We ran r2SCAN+rVV10 on a β-Si3N4(10-10) slab, initially unpassivated, carrying adsorbed chlorine at an areal density of 3.0 atoms/nm² (cell area 1.32 nm²) (remark: a rebuilt layer, which a real surface needn't reach) and found that its total number of ruptured back bonds in the cell is 3.
When a Hf atom (in H3HfO3; bonded to 3 O, and to 2 O of the surface) of the adsorbed product of the step O-HfCl(OH)2* + H2O → O-Hf(OH)3* + HCl (earlier: HfCl4 binds at O-H and loses Cl as HCl, then H2O replaces the grafted group's Cl with OH, releasing HCl (twice)) on (101) face of alpha-cristobalite SiO2 carrying 4.9 hydroxyls per square nanometre as single silanols (adsorbed at a surface density of 0.61 × 10¹⁴ per cm²) is calculated with r2SCAN ΔSCF on r2SCAN+rVV10 geometries (remark: not checked against measurements; the product may have lower forms; less sure for a transition metal in a compound), the XPS chemical shift of Hf 4f7/2 vs. Hf bonded to 4 Cl in HfCl4(g) is -1.39 eV, the Hf 4f7/2 initial-state shift vs. Hf bound to 4 Cl in HfCl4(g) is -1.30 eV and the final-state contribution to the Hf 4f7/2 core-level shift relative to Hf bonded to 4 Cl in gas-phase HfCl4 is -0.09 eV.